DFT results

Calculations on LiCrSe2 (#227) with PBE yield a calculated bandgap energy of 0.81 eV. Calculations on ZrF4 (Im-3m) with PBE yield a calculated direct band gap of 5.28 eV.